Compound, Space group, Method, Remark, Alloy formation enthalpy from the I4/mmm parent compounds Cs2SnBr4I2 and Cs2SnCl4I2 [meV per atom]
Cs2SnBr3ClI2, Fmm2, DFT-LDA, -, 3.253
Cs2SnBrCl3I2, Fmm2, HSE, doubtful: it includes the strain energy of another functional's geometry, 0.746